crystal  symmetry  system  theory  remark  result
Hf2SiAsTe2  -  sheet  r2SCAN  doubtful  near-Fermi-level density of states (DOS, window half-width ≈ 0.4 eV) 0.232 states/eV per atom
tetragonal Ca₅SbP₂  I4/mcm  neutral interstitial Ca, 32-atom cell  LDA  -  near-Fermi-level density of states (DOS, window half-width ≈ 0.4 eV) 0.274 states/eV per atom
orthorhombic HfZrTi₆N₈  Fmmm  -  r2SCAN  -  near-Fermi-level density of states (DOS, window half-width ≈ 0.4 eV) 0.395 states/eV per atom; formation energy referenced to the Pmmm phases of HfTi₃N₄ and ZrTi₃N₄ -0.143 meV/atom
monoclinic Co₂Pd₅AuNi₆  C2  -  r2SCAN  -  near-Fermi-level density of states (DOS, window half-width ≈ 0.4 eV) 0.949 states/eV per atom; spin polarization ratio near the Fermi energy -72.61 %; highest spin moment of any atom 2.154 Bohr magnetons
trigonal CaMgCu₂P₂  P-3m1  -  LDA  -  near-Fermi-level density of states (DOS, window half-width ≈ 0.4 eV) 0.113 states/eV per atom
tetragonal LaPd₆Bi  P4/mmm  neutral interstitial Pd, 32-atom cell  HSE03  -  near-Fermi-level density of states (DOS, window half-width ≈ 0.4 eV) 0.318 states/eV per atom
orthorhombic ordered Cs₀.₇₅Rb₀.₂₅F₂  Immm  -  r2SCAN  -  near-Fermi-level density of states (DOS, window half-width ≈ 0.4 eV) 0.645 states/eV per atom; Hill-averaged shear modulus GH 13.24 GPa; polycrystalline Young's modulus (Hill) 33.09 GPa; formation energy referenced to the I4/mmm phases of CsF₂ and RbF₂ 4.202 meV/atom; Poisson's ratio (Voigt–Reuss–Hill average) 0.250; aggregate compressional wave velocity VP 3.043 km/s
monoclinic TaSn₃S₄Se₄  P2/m  -  optB88-vdW  -  near-Fermi-level density of states (DOS, window half-width ≈ 0.4 eV) 0.203 states/eV per atom
tetragonal Fe₂Pt₃Ni₃  I4₁22  neutral Fe vacancy, 32-atom cell  HISS  -  near-Fermi-level density of states (DOS, window half-width ≈ 0.4 eV) 0.248 states/eV per atom; spin polarization ratio near the Fermi energy -16.64 %; total spin moment ms of the cell 38.74 Bohr magnetons; highest spin moment of any atom 3.658 Bohr magnetons
rhombohedral Y₂Hf₃Zn₂  R3m  Cd at the Zn position (next to 4 Hf, 4 Y and 3 Zn), 1 in 8  optB88-vdW  -  near-Fermi-level density of states (DOS, window half-width ≈ 0.4 eV) 0.740 states/eV per atom
monoclinic La₅Ir₂O₁₂  C2/m  -  BLYP  -  near-Fermi-level density of states (DOS, window half-width ≈ 0.4 eV) 0.336 states/eV per atom
tetragonal ordered Mg₂.₅Zn₀.₅Ag₂  P4/mmm  neutral Zn vacancy, 40-atom cell  AM05  -  near-Fermi-level density of states (DOS, window half-width ≈ 0.4 eV) 0.290 states/eV per atom
rhombohedral HfZr₂MoC₄  R3m  Ta at the Mo position, 1 in 4  r2SCAN  -  near-Fermi-level density of states (DOS, window half-width ≈ 0.4 eV) 0.229 states/eV per atom
tetragonal CrPt₂Ni  P4/mmm  -  HSE06  -  near-Fermi-level density of states (DOS, window half-width ≈ 0.4 eV) 0.492 states/eV per atom; spin polarization ratio near the Fermi energy 7.09 %; Hill-averaged shear modulus GH 107.2 GPa; polycrystalline Young's modulus (Hill) 271.7 GPa; elastic stiffness constant C11 381.0 GPa; elastic stiffness constant C12 59.54 GPa
cubic ordered Ta₀.₇₅Nb₀.₂₅Mo  Im-3m  -  HSE06  -  near-Fermi-level density of states (DOS, window half-width ≈ 0.4 eV) 0.668 states/eV per atom; max. Γ phonon freq. (computed cell) 247.0 cm-1; formation energy referenced to the Im-3m phases of Ta₃Mo₅ and Ta₃Nb₅ -47.04 meV/atom
orthorhombic Ti₂CoNi₃Al₁₀  Amm2  -  LDA  -  near-Fermi-level density of states (DOS, window half-width ≈ 0.4 eV) 0.376 states/eV per atom